* IrGe₂ (space group No. 64): r2SCAN meta-GGA enthalpy of formation -0.22 eV/atom
* MnCoNi₁₄ (space group No. 38): r2SCAN meta-GGA density of states at the Fermi level 1.03 per eV per atom
* CaAg₂SnS₄ (space group No. 23): r2SCAN meta-GGA second-order elastic constant C11 92.5 GPa, second-order elastic constant C12 21.0 GPa, second-order elastic constant C13 29.3 GPa, second-order elastic constant C22 66.9 GPa, second-order elastic constant C23 20.5 GPa, second-order elastic constant C33 28.5 GPa
* PrIn₂Cl₅ (space group No. 62): r²SCAN+rVV10 Vzz(In) -2.13 ×10²¹ V/m², In quadrupolar asymmetry parameter ηQ 0.88, abs(CQ) for In 39.8 MHz, highest pure quadrupole resonance frequency of indium 6.20 MHz
* Y₃Ir₂PtIn₂Sn (space group No. 38): r2SCAN meta-GGA electron occupation of the 4d subshell per yttrium atom 2.0, EF-referenced center of mass of the occupied Y 4d partial DOS -2.58 eV, electron occupation of the 5d subshell per iridium atom 8.2, EF-referenced center of mass of the occupied Ir 5d partial DOS -2.34 eV, electron occupation of the 5d subshell per platinum atom 9.0, EF-referenced center of mass of the occupied Pt 5d partial DOS -3.64 eV
* Tl₂Mn₂VTe₆ (space group No. 12): r²SCAN+rVV10 total magnetic moment per atom 0.84 μB per atom
* FeGa₂Cl₆ (space group No. 15): r²SCAN+U+rVV10 Vzz(Fe) 13.4 ×10²¹ V/m², Fe quadrupolar asymmetry parameter ηQ 0.27, Vzz(Ga) -11.2 ×10²¹ V/m², Ga quadrupolar asymmetry parameter ηQ 0.62, abs(CQ) for Ga 46.4 MHz, highest pure quadrupole resonance frequency of gallium 24.7 MHz
* Ag₅Se₂F₂ (space group No. 12): r2SCAN meta-GGA ωp 1.65 eV, RMS Fermi velocity 2.49 ×10⁵ m/s, bulk resistivity × electron mean free path 47.2 ×10⁻¹⁶ Ω m², lowest plasma frequency ωp 1.23 eV, maximum plasma energy ħω_p 2.12 eV, resistivity × MFP along the best axis 28.3 ×10⁻¹⁶ Ω m²